{"formula": "HfZr2TiN4", "sg": "P4mm", "case": "(110) surface, 11.2 Å film", "xc": "optB88-vdW", "remark": "doubtful: it includes the strain energy of another functional's geometry", "specific surface energy [J/m^2]": 1.71}